DFT results

compound; case; theory; remark; weakening of adsorption relative to the clean surface (positive if weaker) [eV]
SiH3CH3 adsorbate on Ni/Si-terminated NiSi(111) with a preadsorbed Me-amd density of 1.9 nm⁻²; 1.54 nm² cell, Me-amd: N,N'-dimethylacetamidinate; optB88-vdW//rev-vdW-DF2; "the same calculation in rev-vdW-DF2 missed its lab check on clean surfaces; the clean surface's cell may differ in width"; -0.08
SiH3Cl adsorbed on Si-terminated CoSi2(111) precovered with 3.4 (EtCp) per nm²; 1.49 nm² cell; r2SCAN+rVV10//rev-vdW-DF2; "the same calculation in rev-vdW-DF2 missed its lab check on clean surfaces; the layer has a lower arrangement that the search missed; the clean surface's cell may differ in width"; -0.05
N atom on Rh(111) precovered with 2.5 N,N′-dimethylacetamidinate (Me-amd) groups per nm²; 1.57 nm² cell, Me-amd: N,N'-dimethylacetamidinate; rev-vdW-DF2; "this method missed its lab check on clean surfaces; the clean surface's cell may differ in width"; -0.02
N2O adsorbed on Ir(111) precovered with 1.9 (Cp) per nm²; 1.61 nm² cell; rev-vdW-DF2; "this method missed its lab check on clean surfaces; the layer rearranges into a lower form than its reference; the clean surface's cell may differ in width"; -0.28
atomic N adsorbed on Ru(0001) precovered with 2.5 acac per nm²; 1.59 nm² cell, acac: acetylacetonate; r2SCAN+rVV10//rev-vdW-DF2; "the same calculation in rev-vdW-DF2 missed its lab check on clean surfaces; the clean surface's cell may differ in width"; 0.30
Co(CH2CHCH2)(CO)3 adsorbed on Co/Si-terminated CoSi(100) precovered with 15.4 H per nm²; 1.56 nm² cell; r2SCAN+rVV10//rev-vdW-DF2; "the same calculation in rev-vdW-DF2 missed its lab check on clean surfaces; an adsorbed state may be short-lived; the energy of spin polarization is rev-vdW-DF2's; the slab's lower magnetic state isn't used"; 1.36
SiH3SiH2* on Mo3Si(110) (Si-terminated) with 8.9 Cl per nm² pre-adsorbed; supercell area of 1.35 nm²; optB88-vdW//rev-vdW-DF2; "the same calculation in rev-vdW-DF2 missed its lab check on clean surfaces; the layer rearranges into a higher form than its reference, and a lower one may exist; an adsorbate has partly split"; 2.38
MoO2Br2 adsorbed on Mo(110) precovered with 23.2 B per nm²; 1.12 nm² cell; optB88-vdW//rev-vdW-DF2; "the same calculation in rev-vdW-DF2 missed its lab check on clean surfaces; a ligand has nearly left the adsorbed molecule; it may split as it lands"; 3.36
NbBr5* on NbSi2(10-12) (Si-terminated) with 6.5 Br per nm² pre-adsorbed; supercell area of 1.53 nm²; r2SCAN+rVV10//rev-vdW-DF2; "the same calculation in rev-vdW-DF2 missed its lab check on clean surfaces; the surface itself rearranges; an adsorbed state may be short-lived; it may split as it lands; it binds differently on the clean surface"; 2.37
AlI3 on N(CH3)2-covered, Al-terminated Al3Ti(110) (N(CH3)2 coverage 3.6 nm⁻²); supercell area of 1.4 nm²; optB88-vdW//rev-vdW-DF2; "the same calculation in rev-vdW-DF2 missed its lab check on clean surfaces; the layer rearranges into a higher form than its reference, and a lower one may exist; an adsorbed state may be short-lived; it may split as it lands"; 0.84
SiH3SiH2 adsorbed on Si-terminated IrSi(011) (axes b < a < c) precovered with 4.4 PF3 per nm²; supercell area of 1.57 nm²; rev-vdW-DF2; "this method missed its lab check on clean surfaces; the surface itself rearranges; a bond is so stretched that an adsorbate may be little more than its pieces; an adsorbate has partly split"; 1.55
Al(C2H5)3* on acac-precovered Al3Sc(111) (mixed Al–Sc termination, 2.5 acac ligands/nm²); 2.03 nm² cell, acac: acetylacetonate; r2SCAN+rVV10//rev-vdW-DF2; "the same calculation in rev-vdW-DF2 missed its lab check on clean surfaces; the clean surface's cell may differ in width"; 0.16
TiCpCl3 adsorbed on Al-terminated γ-TiAl(110) precovered with 17.5 Al per nm²; supercell area of 1.37 nm²; rev-vdW-DF2; "this method missed its lab check on clean surfaces; an adsorbed state may be short-lived; it binds differently on the clean surface"; -0.29
Al(CH3)2 adsorbed on Al-terminated θ-CuAl2(001) precovered with 2.2 dmap per nm²; 1.83 nm² cell, dmap: 1-dimethylamino-2-propoxide; r2SCAN+rVV10//rev-vdW-DF2; "the same calculation in rev-vdW-DF2 missed its lab check on clean surfaces; the surface itself rearranges; the clean surface's cell may differ in width"; 0.19
TaBr5 on CH3-covered, Al-terminated Al3Ta(110) (CH3 coverage 7.2 nm⁻²); supercell area of 1.4 nm²; RPBE//rev-vdW-DF2; "the same calculation in rev-vdW-DF2 missed its lab check on clean surfaces; an adsorbed state may be short-lived; the layer has a lower arrangement that the search missed; it binds differently on the clean surface"; 1.43
Si3H8 adsorbed on Si-terminated C54-TiSi2(111) precovered with 5.9 I per nm²; 1.36 nm² cell; rev-vdW-DF2; "this method missed its lab check on clean surfaces; it may split as it lands; an adsorbed state may be short-lived; the layer has a lower arrangement that the search missed; it binds differently on the clean surface"; 0.30
SiH3CH3 adsorbed on Si-terminated PtSi(011) (axes b < a < c) precovered with 7.6 F per nm²; supercell area of 1.58 nm²; RPBE//rev-vdW-DF2; "the same calculation in rev-vdW-DF2 missed its lab check on clean surfaces; the surface itself rearranges; the layer rearranges into a lower form than its reference; it may split as it lands; the layer has a lower arrangement that the search missed; may include a further rebuilding of the surface; it binds differently on the clean surface"; 0.09
AlH3(N(CH3)3) adsorbed on Al/Co-terminated CoAl(110) precovered with 14.3 Al per nm²; 0.91 nm² cell; optB88-vdW//rev-vdW-DF2; "the same calculation in rev-vdW-DF2 missed its lab check on clean surfaces; it may split as it lands"; 1.56
Ni(CH2CHCH2)Cp adsorbed on Ni-terminated δ-Ni2Si(100) (axes b < a < c) precovered with 5.7 CH3 per nm²; supercell area of 1.05 nm²; rev-vdW-DF2; "this method missed its lab check on clean surfaces; it binds differently on the clean surface"; 2.61
Al(CH3)2Cl at the Al-terminated (100) surface of RuAl precovered by 2.5 acac per nm²; 1.61 nm² cell, acac: acetylacetonate; optB88-vdW//rev-vdW-DF2; "the same calculation in rev-vdW-DF2 missed its lab check on clean surfaces; the clean surface's cell may differ in width; it binds differently on the clean surface"; -0.26
adsorbed Al(CH3)2Cl on iPr-dad-precovered (1.2 nm⁻²) Al/Ni-terminated NiAl(110); 1.64 nm² cell, iPr-dad: 1,4-diisopropyl-1,4-diazabutadiene; optB88-vdW//rev-vdW-DF2; "the same calculation in rev-vdW-DF2 missed its lab check on clean surfaces; the clean surface's cell may differ in width"; -0.30